Within GGA-PBEsol, the In_P⁰ defect in GaIn2P2As (space group P-3m1) (pure-element reservoirs, 24-atom supercell) is found to have a ΔEf of 0.27 eV.
the Sr-Ca compound Sr5Ca (space group P4/mmm) was studied in GGA-PBEsol, where its DOS near EF (about ±0.2 eV) equals 1.229 states/eV per atom.
Within HSE, the v_Ge⁰ defect in titanium germanide (Ti3Ge) (space group Pm-3n) (simulation box of 32 atoms) is found to have a DOS near EF (about ±0.4 eV) of 1.039 states/eV per atom.
Within PBEsol+D3(BJ), the (11-20) facet of cesium lead thallium bromide (CsPbTlBr6) (space group P312) (3.8 Å thin film) is found to have an EA of 4.41 eV.